* 4-layer WSe2 slab in the AbA CaC AcA CaC stacking configuration, sites lettered from the bottom, anions in capitals: HSE06 on r2SCAN+rVV10 geometries (remark: not checked against measurements) layer-projected weight of the conduction band minimum (CBM) on layer 1 from the bottom 8 %, layer-projected weight of the conduction band minimum (CBM) on layer 2 from the bottom 33 %, layer-projected weight of the conduction band minimum (CBM) on layer 3 from the bottom 41 %, layer-projected weight of the conduction band minimum (CBM) on layer 4 from the bottom 18 %
* a 4-layer stack of BN in Ab Bc Cb Bc stacking, sites lettered from the bottom, anions in capitals: HSE06 on r2SCAN+rVV10 geometries (remark: not checked against measurements) layer-projected weight of the conduction band minimum (CBM) on layer 1 from the bottom 10 %, layer-projected weight of the conduction band minimum (CBM) on layer 2 from the bottom 33 %, layer-projected weight of the conduction band minimum (CBM) on layer 3 from the bottom 43 %, layer-projected weight of the conduction band minimum (CBM) on layer 4 from the bottom 14 %
* a 4-layer stack of InSe in AbbA BccB CbbC BccB stacking, sites lettered from the bottom, anions in capitals: r2SCAN+rVV10 (remark: not checked against measurements) layer-projected weight of the conduction band minimum (CBM) on layer 1 from the bottom 20 %, layer-projected weight of the conduction band minimum (CBM) on layer 2 from the bottom 31 %, layer-projected weight of the conduction band minimum (CBM) on layer 3 from the bottom 30 %, layer-projected weight of the conduction band minimum (CBM) on layer 4 from the bottom 19 %
* AbA/BcB/CaC/AcA-stacked 4-layer WS2, sites lettered from the bottom, anions in capitals: rev-vdW-DF2 with spin-orbit coupling (remark: not checked against measurements) layer-projected weight of the conduction band minimum (CBM) on layer 1 from the bottom 36 %, layer-projected weight of the conduction band minimum (CBM) on layer 2 from the bottom 41 %, layer-projected weight of the conduction band minimum (CBM) on layer 3 from the bottom 20 %, layer-projected weight of the conduction band minimum (CBM) on layer 4 from the bottom 3 %